Q: What does HSE03 give for a neutral Cu antisite on the Co site in Co2CuY5 (Fmmm) (32-atom cell)?
A: The electronic DOS in a window of about ±0.4 eV centered on the Fermi energy is 0.885 states/eV per atom.

Task: estimate the r2SCAN+SOC result for a neutral N vacancy (next to 2 Mo and 4 Ti) in Ti2Mo2N3 (I4/mmm) (35-atom cell, from the pure elements).
Answer: E_f 2.7 eV

Q: What does HISS give for NbTa5 (R-3m)?
A: The calculated E_gap is 0.0 eV.

Q: What does HISS give for the BiInS2(010) surface (C2/m) (9.3 Å film) (remark: doubtful: this k-mesh is coarse for a metal)?
A: The CBM depth below vacuum is 4.6 eV.

Q: What does DFT-r2SCAN give for a N-for-C substitution in C2Ta3Zn (P63/mmc) (1 in 16)?
A: The electronic DOS in a window of about ±0.4 eV centered on the Fermi energy is 0.386 states/eV per atom.

Q: What does r2SCAN+rVV10 give for Cr substituting for Mn in MnGa2Se4 (I-4) (1 in 5)?
A: The net spin magnetisation per cell is 24 Bohr magnetons and the maximum spin magnetic moment on a single atom is 4.422 Bohr magnetons.

Q: What does DFT-r2SCAN give for the neutral H self-interstitial in F2HLi (P63/mmc) (32-atom cell, from the pure elements)?
A: The E_f is 3.1 eV.

Q: What does DFT-PBEsol give for a neutral P antisite on the N site in AlGa2N2P (Imm2) (30-atom cell, from the pure elements)?
A: The E_f is 1.3 eV.

Q: What does DFT-PBEsol give for a neutral Ni antisite on the Rh site in Nb6NiRh (Pm-3) (32-atom cell)?
A: The electronic DOS in a window of about ±0.4 eV centered on the Fermi energy is 1.025 states/eV per atom.

Task: estimate the DFT-r2SCAN result for the Ba5O4(100) surface (I4/m) (8.7 Å film).
Answer: electronic DOS in a window of about ±0.2 eV centered on the Fermi energy 0.399 states/eV per atom

Task: estimate the DFT (LDA) result for B3H8K (P21/m).
Answer: calculated widest DOS gap near the Fermi level EF 5.596 eV and calculated ε(lowest unoccupied) − ε(highest occupied) 5.596 eV

Q: What does BEEF-vdW give for the Ir2MgTi2(101) surface (P4/mbm) (10.9 Å film)?
A: The work function φ is 4.0 eV.

Q: What does rev-vdW-DF2 give for a 2D sheet of InSbSe (Cm) (2 layers) (remark: doubtful)?
A: The CBM depth below vacuum is 3.9 eV.

Task: estimate the DFT-r2SCAN result for a (100)-oriented film of CaO3V (about 8 Å thick, with Se for the outermost O) (remark: doubtful).
Answer: work function φ 5.1 eV

Task: estimate the HSE12 result for Sc2InAlN4 (P4/mmm).
Answer: calculated Eg^dir 2.388 eV

Task: estimate the r2SCAN+SOC result for MgAg2SiSSe3 (Cm).
Answer: direction-averaged hole mass mh (harmonic mean) 0.827 m0

Task: estimate the DFT-r2SCAN result for the (010) surface of Sc2Te3 (Immm) (17.3 Å film).
Answer: E_vac − E_VBM 5.2 eV

Q: What does DFT-PBEsol give for a neutral Al vacancy (site 1 of 2) in Al2As4BGa (R3m) (32-atom cell)?
A: The maximum spin magnetic moment on a single atom is 0.243 Bohr magnetons.

Task: estimate the DFT-r2SCAN result for a Cu-for-Mn substitution (site 1 of 2) in CoMn4Ni15 (P4/mmm) (12.5% Cu).
Answer: electronic DOS in a window of about ±0.4 eV centered on the Fermi energy 0.729 states/eV per atom, degree of spin polarisation around EF -50.87 %, net spin magnetisation per cell 49.87 Bohr magnetons and maximum spin magnetic moment on a single atom 3.656 Bohr magnetons

Task: estimate the DFT-PBEsol result for an Au-for-Al substitution in 2H delafossite AgAlO2 (1 in 8).
Answer: substitutional energy 9.6 eV

Q: What does DFT-HSE06 give for AlAs3BGa (Cm)?
A: The shortest interatomic distance d_min is 2.078 Å.

Task: estimate the DFT-PBEsol result for the (101) surface of Ta2Ru3Al (P4/mmm) (5.9 Å film).
Answer: electronic DOS in a window of about ±0.2 eV centered on the Fermi energy 0.788 states/eV per atom

Q: What does DFT-HSE06 give for the NiPd2Sb6(10-10) surface (P-31m) (17.2 Å film)?
A: The electronic DOS in a window of about ±0.2 eV centered on the Fermi energy is 0.426 states/eV per atom.

Q: What does TASK give for the Br2I4Rb2Tc(001) surface (C2/m) (18.9 Å film)?
A: The electronic DOS in a window of about ±0.2 eV centered on the Fermi energy is 1.437 states/eV per atom.